r²SCAN+rVV10 gives wurtzite GaN alloyed with Zn and Ge at 12.5% and 12.5% of the cation sites, respectively (cell and ions relaxed to zero stress, single Ga₃₆Zn₆Ge₆N₄₈ SQS cell) a mean Born effective charge of Ga (perpendicular to c) of 2.66 e, a mean Born effective charge of Ga (along c) of 2.79 e, a mean Born effective charge of Ge (perpendicular to c) of 3.11 e, a mean Born effective charge of Ge (along c) of 3.24 e, a mean Born effective charge of Zn (perpendicular to c) of 1.90 e and a mean Born effective charge of Zn (along c) of 2.04 e.